First-principles data

formula, space group, case, functional, result
diindium tritelluride (In2Te3), I41md, "V(Te) center, site 8b at 0 0.24 0.23", r2SCAN+rVV10 with HSE06 band edges, no. of unpaired e⁻ (charge +2) 0.00; no. of unpaired e⁻ (charge 0) 0.00; no. of unpaired e⁻ (charge -1) 1; no. of unpaired e⁻ (charge -2) 0.00
C6H8Cl2CuN2(20-1), C2/m, "Cl-terminated, with 2 H beneath", r2SCAN+rVV10, local magnetic moment of the topmost Cu atoms 0.58 μB
AuRb3Ge4, Pmmn, "Ga(Ge) center, site 4e at 0.25 0.64 0.17, in the growth that favours it most", r2SCAN with HSE06 band edges, ΔEf(q = -1) with the Fermi energy at the VBM 1.20 eV
ordered LiBaSb0.5As0.5, P-6m2, "Fe(Li) center, site 1d at 1/3 2/3 0.5", HSE06, (+/0) defect level above the top of the valence band 0.76 eV; (+/0) defect level below the bottom of the conduction band 0.58 eV